Calculated properties

Task: estimate the r2SCAN on HSE06 geometries result for Os on the Ga site in hexagonal GaN (charge 0, spin 1/2, about Cs symmetry, nucleus: Ga with 4 N at 1.92 to 1.95 Å, 3.36 Å from the atom with the most spin, mean of 2 alike).
Answer: nuclear quadrupole coupling constant (NQCC) of gallium-69 -3.78 MHz and Voronoi atomic spin population ρ 0.018 electrons

Q: What does HSE06 give for Fe on Hf's site in HfZrO4 (Pc) (net spin 5 μB at charge -1 and 4 μB at charge -2) (remark: such barriers missed their lab check, and real ones can be far lower)?
A: The nonradiative electron capture barrier in the Marcus approximation, charge state -1 before capture is 0.41 eV.

Q: What does RPBE//rev-vdW-DF2 give for the reaction Ti(CH3CH(CH3)O)4* → Ti(CH3CH(CH3)O)3* + CH3CH(CH3)O* on Si-terminated C54-TiSi2(111) precovered with 2.8 CH3CH(CH3)O per nm² (surface cell area 1.82 nm²) (remark: the surface itself rearranges; the search may have missed a lower arrangement of the layer; the reactant is unbound in this method, so this means little)?
A: The activation barrier relative to the adsorbed reactant is 3.06 eV.

Task: estimate the r²SCAN result for interstitial H near the interface of amorphous Al2O3 on amorphous SiO2 (4.7 Å into the amorphous SiO2 from interface 1, bonded to 1 O at charge +1, bonded to 1 Si at charge -1, Fermi level at the VBM of amorphous Al2O3, against H2 molecules) (remark: one site in one model; the H stays a proton, with its electrons on the stack's own atoms; not converged with the cell's size; not checked against measurements).
Answer: formation energy (q = 0) 1.69 eV

Q: What does harmonic transition-state theory on rev-vdW-DF2 give for CH₃CH(CH₃)OH* dissociation into CH₃C(CH₃)OH* + H* on the Rh(111) surface at an acac coverage of 1.9 nm⁻² (1.57 nm² cell, acac: acetylacetonate) (remark: this method missed its lab check on clean surfaces' barriers; the barrier may be too high, as the path starts above the reactants' lowest state; any barrier to entering the layer is left out; may be too fast, as any rise to the separated fragments isn't counted)?
A: The log10(sr) at 300 °C, with sr the reactive sticking coefficient without blocking by the layer is -4.1.

Task: estimate the rev-vdW-DF2//r2SCAN+rVV10 result for the removal of one surface atom as SiCl4(g) on restructured clean β-Si₃N₄(0001) after a surface chlorine uptake of 9.3 atoms nm⁻² (1.50 nm² surface cell) (remark: not checked against measurements; a rebuilt layer, which a real surface needn't reach; an upper bound).
Answer: removal energy at the easiest site found, with any ligands taken from the surface 1.70 eV

Q: What does r2SCAN+rVV10 give for a RuO₂(100)(O-terminated)/ZrO₂(001)/RuO₂(100)(O-terminated) supercell in short circuit, with ZrO₂ in the monoclinic P21/c phase (8 cation planes thick, clamped to the polar phase's lattice, twofold axis a along the polar phase's long axis, rutile RuO2 strained to fit the film, abrupt single-domain model, at the narrower of its two interfaces) (remark: not checked against measurements; an electrode reconstructed; the film reconstructed here)?
A: The density of atomic contacts across the interface between film-side O and electrode-side Ru is 7.5 per nm², the minimum d(O–Ru) across the interface (film O, electrode Ru) is 1.88 Å, the mean interfacial bond length between film O and electrode Ru is 2.04 Å, the density of atomic contacts across the interface between film-side Zr and electrode-side O is 10.0 per nm², the minimum d(Zr–O) across the interface (film Zr, electrode O) is 2.09 Å and the mean interfacial bond length between film Zr and electrode O is 2.24 Å.

Q: What does ωB97M-V//ωB97X-D3(BJ) give for the gas-phase dissociative electron attachment e⁻ + Se(NH2)(OtBu) → Se(OtBu) + NH2⁻ (remark: not checked against measurements)?
A: The thermodynamic threshold (T = 0 K) is 1.87 eV.

Q: What does HSE06 give for Tc on the Sn site in rutile SnO₂ (P4₂/mnm, no. 136) (lowest-energy structure taken separately for each charge) (remark: the supercell may bias an open shell's anisotropy; not checked against measurements)?
A: The defect level E(+2/+1) − Ev, hydrostatic strain with ΔV/V₀ = -1.5% is 0.864 eV, the defect level E(+2/+1) − Ev, hydrostatic strain with ΔV/V₀ = +1.5% is 0.851 eV, the ε(+2/+1) − E_VBM at -2% biaxial (001) strain is 0.907 eV, the ε(+2/+1) − E_VBM at +2% biaxial (001) strain is 0.837 eV, the defect level E(+2/+1) − Ev, uniaxially stressed along [100] to -1% strain is 0.863 eV and the defect level E(+2/+1) − Ev, uniaxially stressed along [100] to +1% strain is 0.854 eV.

Q: What does r2SCAN on HSE06 geometries give for La on the Hf site next to C on the O site in baddeleyite-type HfO₂ (charge -2, spin 1/2, on the O site with 4 Hf at a mean 2.20 Å, about C1 symmetry, nucleus: La with 6 O at 2.25 to 2.46 Å and 1 C at 2.37 Å, part of the defect, 2.37 Å from the atom with the most spin) (remark: the isotropic part lacks core polarization)?
A: The isotropic hyperfine constant a_iso of ¹³⁹La is 366 MHz and the anisotropic ¹³⁹La hyperfine coupling constant b (A∥ = a + 2b) is 72.4 MHz.

Task: estimate the r2SCAN+rVV10 result for the reaction O-H* + MnCp2 → O-Mn(C5H5)* + CpH (first ligand exchange) on hydroxylated (101) surface of α-cristobalite SiO₂, 4.9 OH nm⁻², all single silanols (1.63 nm² surface cell).
Answer: ΔZPE‡ (transition state minus adsorbed state) -0.19 eV, ZPE contribution to the saddle-point energy relative to the separated reactants -0.11 eV, ZPE correction to the adsorption energy of the unreacted adsorbed state 0.07 eV and zero-point vibrational energy (ZPVE) correction to the reaction energy between separated reactants and separated products -0.01 eV

Task: estimate the optB86b-vdW on r2SCAN geometries result for Ta diffusion via vacancies in RhAl (Pm3̄m, no. 221) (replacing rhodium, with a rhodium-site vacancy as its partner) (remark: not checked against measurements; an upper bound; activation energies built on it missed their lab check).
Answer: migration barrier in all three dimensions 3.40 eV and maximum saddle-point energy of the dopant-moving jumps, with the lowest dopant–vacancy pair as zero 2.88 eV

Q: What does r2SCAN-D4/SMD//B3LYP-D4 give for acid attack by aqueous H₃O⁺ on the silicon nitride model cluster SiF₃-NHSiH₃ with hydrolysis of its Si–N bond (associative attack at 1 molar etchant, with 4 more water molecules included explicitly) (remark: this method missed its lab check; probably too high, as the hydronium must stay beside the bond)?
A: The Gibbs free energy of association of the separated reactants into the reactant complex at 25 °C is 24.6 kJ/mol, the G(TS1) − G(separated reactants) for Si–O formation at 25 °C is 37.0 kJ/mol, the Gibbs energy change from the separated reactants to the first intermediate (adduct) at 25 °C is 29.5 kJ/mol, the TS2 free energy vs. free reactants (2 H transfers, 25 °C) is 23.3 kJ/mol, the Gibbs free energy change from the separated reactants to the second intermediate, an adduct, at 25 °C is -6.9 kJ/mol and the G(product complex) − G(separated reactants) at 25 °C is -44.7 kJ/mol.

Q: What does G0W0@ωB97X-D3(BJ)//ωB97X-D3(BJ) give for gaseous CI2 (name: diiodomethylene)?
A: The electron binding energy of occupied level 1, numbered downward from the highest with degenerate levels taken together is 8.9 eV, the electron binding energy of occupied level 2, numbered downward from the highest with degenerate levels taken together is 9.7 eV, the electron binding energy of occupied level 3, numbered downward from the highest with degenerate levels taken together is 10.1 eV, the electron binding energy of occupied level 4, numbered downward from the highest with degenerate levels taken together is 11.7 eV, the electron binding energy of occupied level 5, numbered downward from the highest with degenerate levels taken together is 12.0 eV and the electron binding energy of occupied level 6, numbered downward from the highest with degenerate levels taken together is 13.1 eV.

Q: What does HSE06 on r2SCAN+rVV10 geometries give for Y-doped wurtzite AlN with Y on 16.7% of cation sites, confined to alternate (0001) planes (lowest unconstrained ferroelectric switching pathway identified for 48 f.u., Al₄₀Y₈N₄₈ supercell, zero external stress) (remark: not checked against measurements)?
A: The ferroelectric switching energy barrier is 67.5 meV per formula unit.

Q: What does RPBE//r2SCAN+rVV10 give for the removal of one surface atom as NbF(g) on initially bare NbN(100), after replacing 1.3 N per nm² by 3 F each (0.78 nm² cell) (remark: not checked against measurements; an upper bound)?
A: The removal energy at the easiest site found, with any ligands taken from the surface is 6.82 eV.